We ran r2SCAN+rVV10 on antimony-121 Mössbauer spectra of RbSb2Se4 [P-1, triclinic] and found that its ⟨δ⟩ relative to InSb is -4.97 mm/s.
When Sc2MgAl9 [P4/mmm] is calculated with DFT-r2SCAN, the EFG Vzz (Sc) is -0.09 ×10²¹ V/m², the EFG asymmetry parameter η at the Sc site is 0.00, the Sc quadrupolar coupling constant CQ (absolute value) is 0.460 MHz, the highest zero-field quadrupole resonance frequency of the Sc nuclei is 0.099 MHz, the EFG Vzz (Mg) is 0.44 ×10²¹ V/m² and the EFG asymmetry parameter η at the Mg site is 0.00.
We ran DFT-r2SCAN on LaPd6As4 [P-6m2, hexagonal] and found that its 5d-projected local density of states at the Fermi level per eV per lanthanum atom is 0.41, its 4f-projected local density of states at the Fermi level per eV per lanthanum atom is 0.091, its 4d-projected local density of states at the Fermi level per eV per palladium atom is 0.33, its 4s-projected local density of states at the Fermi level per eV per arsenic atom is 0.086 and its 4p-projected local density of states at the Fermi level per eV per arsenic atom is 0.47.
We ran DFT-HSE06 on C18H24CuN12O10V2 [P-1, triclinic] and found that its max abs(m) in Cu atomic spheres is 0.74 μ_B.
When Mg3CdPo4 [P-43m, cubic] is calculated with r2SCAN shifted to the HSE06 gap + spin-orbit coupling, the static index of refraction (electronic only) is 2.80, the high-frequency dielectric constant ε∞ is 7.82, the real refractive index (589 nm) is 3.09, the photon energy at which the direct absorption coefficient reaches 1 μm⁻¹ is 0.79 eV, the computed absorption onset energy minus bandgap is 0.08 eV and the photon energy at which the direct absorption coefficient reaches 10 μm⁻¹ is 2.16 eV.
When SrBiRhO6 [P-31c, trigonal] is calculated with DFT-r2SCAN, the average spin moment per Rh atom including induced moments is 1.98 μ_B.
We ran DFT-r2SCAN on EuNiIO6 [P312, trigonal] and found that its resistivity × MFP, worst axis is 243 ×10⁻¹⁶ Ω m² and its transport spin polarization Pt is 100 %.
We ran DFT-HSE06 on TlZr2TaO8 [Cmmm] and found that its computed bandgap energy is 3.23 eV.
When ZnMoF5 [P21/c, monoclinic] is calculated with r2SCAN+U, the cell volume per atom is 13.6 A^3/atom.
When Cs3BiF [P21/c] is calculated with r2SCAN+rVV10, the mean Bader charge on cesium atoms is 0.72 e, the mean Bader charge on bismuth atoms is -1.26 e and the mean Bader charge on fluorine atoms is -0.89 e.
We ran DFT-r2SCAN on ZnBeS2 [Pna21] and found that its G-modulus is 49.4 GPa, its elastic modulus is 125 GPa, its Poisson's ratio σ is 0.26, its density is 3.42 g/cm3, its K is 87.1 GPa and its elastic anisotropy (universal index) is 0.18.
When SrLaAg3 [Cmcm, orthorhombic] is calculated with DFT-r2SCAN, the total magnetic moment per atom is 0.09 μ_B/atom.
We ran r2SCAN+rVV10 on SnSb3 [Pmm2] and found that its cell volume per atom is 29.4 A^3/atom.
When FePd2Ag [R3m, rhombohedral] is calculated with DFT-r2SCAN, the reflectivity at 450 nm is 53 %, the reflectivity at 550 nm is 57 %, the reflectivity at 633 nm is 60 % and the reflectivity at 650 nm is 61 %.
When IrBi4 [R-3m] is calculated with r2SCAN+rVV10, the computed bandgap energy is 0.00 eV.
We ran DFT-r2SCAN on Pt2Cu [Pnma, orthorhombic] and found that its EFG Vzz (Cu) is -1.53 ×10²¹ V/m², its EFG asymmetry parameter η at the Cu site is 0.55, its Cu quadrupolar coupling constant CQ (absolute value) is 8.16 MHz and its highest zero-field quadrupole resonance frequency of the Cu nuclei is 4.28 MHz.